Calculated properties

compound  space group  case  functional  remark  common logarithm of the vacancy content per matrix atom that puts half of the C in C–vacancy complexes at 100 °C  common logarithm of the vacancy content per matrix atom that puts half of the C in C–vacancy complexes at 400 °C  common logarithm of the vacancy content per matrix atom that puts half of the C in C–vacancy complexes at 800 °C
MoN  Pnma  V_N–C complex  RPBE on rescaled r2SCAN geometries  not checked against measurements  -54.5  -30.1  -18.8
RhSi  Pnma  C trapped at a vacancy of Rh  r2SCAN+rVV10 on rescaled r2SCAN geometries  not checked against measurements  -24.8  -13.9  -8.8